Calculated properties

tetragonal Cs₂PdF₄ (#136) / r2SCAN+rVV10 / shear modulus: 7.7 GPa / elastic modulus: 20.5 GPa
cubic Ba₆Pb₂AsH (#225) / r2SCAN+rVV10 / D_calc: 5.51 g cm⁻³ / formation energy with respect to competing phases: 164 meV atom⁻¹ / cohesive energy of the solid: 3.23 eV/atom / DOS at the Fermi level: 0.03 per eV per atom
tetragonal SrCu₂O₂ (#141), gap: HSE06, wavelength: 589, thickness: 500 / an independent-particle absorption spectrum (r2SCAN, shifted to HSE06's gap) / Abbe's number: 11.9
rhombohedral KMnF₄ (#148) / r2SCAN+U / net magnetic moment μ: 0.67 μ_B/atom
tetragonal LuPO₄ (#125) / r2SCAN / D_calc: 7.17 g cm⁻³ / formation energy with respect to competing phases: 154 meV atom⁻¹ / cohesive energy of the solid: 6.29 eV/atom [observed: LuPO4 (I41/amd): density = 6.53 g/cm³]
MnRhSb (F-43m) / r2SCAN / D_calc: 8.18 g cm⁻³ / formation energy with respect to competing phases: 27 meV atom⁻¹ / cohesive energy of the solid: 4.20 eV/atom / DOS at the Fermi level: 0.58 per eV per atom
monoclinic Cr₂O₃F (#9) / r2SCAN+U / D_calc: 4.75 g cm⁻³ / formation energy with respect to competing phases: 11 meV atom⁻¹ / DOS at the Fermi level: 0.23 per eV per atom
MnWCl5 (C2221) / r2SCAN+U / heat of formation: -1.23 eV/atom
cubic perovskite CsSrCl₃ / PBE0 / heat of formation: -2.47 eV/atom
tetragonal LiPrS₂ (#141) / r2SCAN / atomic volume: 23.1 Å^3/atom
Ca5Pd2N6 (I4/mmm) / PBE / D_calc: 4.12 g cm⁻³ / formation energy with respect to competing phases: 112 meV atom⁻¹ / cohesive energy of the solid: 4.22 eV/atom / DOS at the Fermi level: 0.61 per eV per atom
YbFe4Al8 (I4/mmm) / PBEsol / Hubbard-I promotion energy of an f electron into empty conduction states: 5.5 eV